DFT results

Within RPBE, ZrSn3C4 (P-43m) (under uniaxial strain of +1% in the [001] direction) (remark: doubtful: it includes the strain energy of another functional's geometry) is found to have an E(ε) − E(0) of -1.148 meV/atom.
TaVO5 (P21/m) (biaxial ε∥ = +1.5%, (010) plane) was studied in PET-OMat-S (machine-learned potential), where its E(ε) − E(0) equals 4.290 meV/atom and its mean in-plane stress σ∥ (positive = tensile) equals 3.275 GPa.
MgZn5O6 (R3) (+2% biaxial strain parallel to (0001), zero out-of-plane strain) was studied in MACE-MPA-0 (machine-learned potential), where its E(ε) − E(0) equals 8.637 meV/atom and its mean in-plane stress σ∥ (positive = tensile) equals 5.289 GPa.
Within PET-OMat-S (machine-learned potential), CoMn (R-3m) (applied [11-20]–[0001] shear of +3.6%) is found to have an E(ε) − E(0) of 5.300 meV/atom and a tangential stress of 4.505 GPa.
rock salt SrO (Fm-3m) (under uniaxial strain of -2% in the [001] direction) was studied in CHGNet 0.3.0 (machine-learned potential), where its E(ε) − E(0) equals 2.979 meV/atom and its stress along the uniaxial loading direction (positive for tension) equals -2.839 GPa.
Within GFN1-xTB (tight binding), ordered Ge0.5Si2.5N4 (Pm) (under uniaxial strain of +1.6% in the [100] direction) is found to have an E(ε) − E(0) of 1.853 meV/atom and a stress along the uniaxial loading direction (positive for tension) of 3.254 GPa.
Within PBE+D3(BJ), WMo3S4Se4 (P3m1) (+3.6% shear strain between [11-20] and [1-100]) is found to have an E(ε) − E(0) of 6.211 meV/atom and a tangential stress of 2.990 GPa.
KCaCO3F (P-6m2) (biaxial ε∥ = -3.6%, (0001) plane) was studied in PET-OMat-S (machine-learned potential), where its E(ε) − E(0) equals 15.52 meV/atom and its mean in-plane stress σ∥ (positive = tensile) equals -5.073 GPa.
Within PET-OMat-S+D3(BJ) (machine-learned potential), WMoS2Se2 (P3m1) (+0.5% biaxial strain in the (0001) plane) is found to have an E(ε) − E(0) of 0.701 meV/atom and a mean in-plane stress σ∥ (positive = tensile) of 1.192 GPa.
Within MACE-MPA-0 (machine-learned potential), layered Li2MnO3 (C2/m) (+1.5% biaxial strain in the (001) plane) is found to have an E(ε) − E(0) of 4.111 meV/atom and a mean in-plane stress σ∥ (positive = tensile) of 4.882 GPa.
Within GGA-PBEsol, TaWMo2N2 (P21/m) (under uniaxial strain of +1.5% in the [100] direction) (remark: doubtful) is found to have an E(ε) − E(0) of 3.074 meV/atom.
Ba2ZrTiO6 (Pmm2) (under uniaxial strain of +0.8% in the [100] direction) was studied in rigid-ion Morse (force field) (remark: doubtful), where its E(ε) − E(0) equals 0.694 meV/atom and its stress along the uniaxial loading direction (positive for tension) equals 1.976 GPa.
Within MACE-MPA-0+D3(BJ) (machine-learned potential), ordered Mg0.6Cd0.4O (Immm) (biaxial ε∥ = +2%, (001) plane) is found to have an E(ε) − E(0) of 6.928 meV/atom and a mean in-plane stress σ∥ (positive = tensile) of 4.953 GPa.
Within SevenNet-0 (machine-learned potential), SnGe2SiO8 (C2) (+3% biaxial strain parallel to (100), zero out-of-plane strain) is found to have an E(ε) − E(0) of 3.358 meV/atom and a mean in-plane stress σ∥ (positive = tensile) of 1.060 GPa.
Within GGA-PBEsol, Cu2CdSnO4 (C2/m) (+1.5% biaxial strain in the (001) plane) is found to have an E(ε) − E(0) of 4.049 meV/atom and a mean in-plane stress σ∥ (positive = tensile) of 3.202 GPa.
Within MACE-MPA-0 (machine-learned potential), Ga3Al3N5P (Cm) (biaxial ε∥ = -1.5%, (001) plane) is found to have an E(ε) − E(0) of 4.575 meV/atom and a mean in-plane stress σ∥ (positive = tensile) of -3.900 GPa.
Within r2SCAN+D4, CaMgCl4 (C2/m) (under uniaxial strain of +2% in the [010] direction) (remark: doubtful: it includes the strain energy of another functional's geometry) is found to have an E(ε) − E(0) of 1.359 meV/atom.
KH2PO3Te (Cm) (under uniaxial strain of -1.2% in the [010] direction) was studied in r²SCAN, where its E(ε) − E(0) equals 0.394 meV/atom and its stress along the uniaxial loading direction (positive for tension) equals -0.520 GPa.
A 2D sheet of MoSSe (under an in-plane biaxial strain of -2%) was studied in PET-OMAD-S (machine-learned potential), where its E(ε) − E(0) equals 11.74 meV/atom and its average in-plane stress σ2D (+ tensile, − compressive) equals -3.336 N/m.
In2O3 (C2/m) (biaxial ε∥ = -2%, (100) plane) was studied in r²SCAN, where its E(ε) − E(0) equals 9.479 meV/atom and its mean in-plane stress σ∥ (positive = tensile) equals -5.605 GPa.
AlBN2 (R3m) (-2% biaxial strain in the (0001) plane) was studied in r²SCAN, where its E(ε) − E(0) equals 13.64 meV/atom and its mean in-plane stress σ∥ (positive = tensile) equals -13.27 GPa.
Si2GeO6 (C2) (+2.4% biaxial strain in the (001) plane, other dimensions held) was studied in PET-OMat-S (machine-learned potential), where its E(ε) − E(0) equals 4.350 meV/atom and its mean in-plane stress σ∥ (positive = tensile) equals 2.026 GPa.
Ru2Ir5Co5 (P3m1) (biaxial ε∥ = -2.25%, (0001) plane) was studied in PET-OMat-S (machine-learned potential), where its E(ε) − E(0) equals 23.15 meV/atom and its mean in-plane stress σ∥ (positive = tensile) equals -13.15 GPa.
ordered Sc0.5Al0.5N (P-6m2) (applied [1-100]–[0001] shear of +4.5%) was studied in DFT-LDA, where its E(ε) − E(0) equals 11.34 meV/atom and its tangential stress equals 7.080 GPa.
Within CHGNet 0.3.0 (machine-learned potential), CoNiSi4 (R-3m) (-1% biaxial strain in the (10-10) plane) is found to have an E(ε) − E(0) of 0.843 meV/atom and a mean in-plane stress σ∥ (positive = tensile) of -0.525 GPa.
Fe3Co4Ni5 (Pmm2) (applied [001]–[010] shear of +1.8%) was studied in EAM (force field), where its E(ε) − E(0) equals 1.191 meV/atom and its tangential stress equals 1.935 GPa.
Fe (I4/mmm) (+4.5% shear strain between [100] and [001]) was studied in MACE-MPA-0 (machine-learned potential) (remark: doubtful), where its E(ε) − E(0) equals 7.837 meV/atom and its tangential stress equals 5.427 GPa.
Al2S3 (R-3c) (+3% biaxial strain parallel to (0001), zero out-of-plane strain) was studied in GGA-PBEsol, where its E(ε) − E(0) equals 22.14 meV/atom and its mean in-plane stress σ∥ (positive = tensile) equals 6.637 GPa.
HfMnGe (P-62m) (under uniaxial strain of +0.75% in the [0001] direction) was studied in GGA-PBEsol, where its E(ε) − E(0) equals 0.413 meV/atom and its stress along the uniaxial loading direction (positive for tension) equals 0.988 GPa.
Within Tersoff (force field), ordered Ge0.875Si0.125 (P3m1) (biaxial ε∥ = +2%, (0001) plane) is found to have an E(ε) − E(0) of 10.07 meV/atom and a mean in-plane stress σ∥ (positive = tensile) of 3.502 GPa.
hcp Cu (biaxial ε∥ = -2%, (0001) plane) was studied in PET-OMAD-S (machine-learned potential), where its E(ε) − E(0) equals 9.010 meV/atom and its mean in-plane stress σ∥ (positive = tensile) equals -6.670 GPa.
Nb3ZrCN3 (Pm) (biaxial ε∥ = +1.2%, (001) plane) was studied in CHGNet 0.3.0 (machine-learned potential), where its E(ε) − E(0) equals 3.375 meV/atom and its mean in-plane stress σ∥ (positive = tensile) equals 3.950 GPa.